[GGA-PBEsol] Ti2CuAl3 (space group P63/mmc), neutral Ti(Al), 36-atom simulation cell: density of states within about 0.4 eV of the Fermi level = 0.825 states/eV per atom, spin polarisation near the Fermi level = -7.42 %, net spin moment of the cell = 4.787 μB, largest spin moment on one atom = 0.382 μB
[HISS] Y4Au3Al (space group Pmm2): density of states within about 0.4 eV of the Fermi level = 0.596 states/eV per atom
[r²SCAN] VNbCSn (space group P-3m1), Cr(V), 1 out of 8 (remark: doubtful): density of states within about 0.4 eV of the Fermi level = 0.565 states/eV per atom, spin polarisation near the Fermi level = 0.39 %, net spin moment of the cell = 1.435 μB, largest spin moment on one atom = 2.178 μB
[GGA-PBEsol] Sc3Pt2Au (space group P4/mmm), neutral Au(Pt), 24-atom simulation cell: density of states within about 0.4 eV of the Fermi level = 0.687 states/eV per atom
[r²SCAN] Ru5Ni6Co (space group Immm): density of states within about 0.4 eV of the Fermi level = 1.186 states/eV per atom, spin polarisation near the Fermi level = -10.39 %, largest spin moment on one atom = 2.107 μB
[HISS] PdCu5Zn6 (space group Cmmm): density of states within about 0.4 eV of the Fermi level = 0.211 states/eV per atom
[GGA-PBEsol] AgZn5Ga4 (space group R-3m), neutral V(Ag), 40-atom simulation cell: density of states within about 0.4 eV of the Fermi level = 0.285 states/eV per atom
[DFT-LDA] Ru2Si (space group Pnma): density of states within about 0.4 eV of the Fermi level = 0.800 states/eV per atom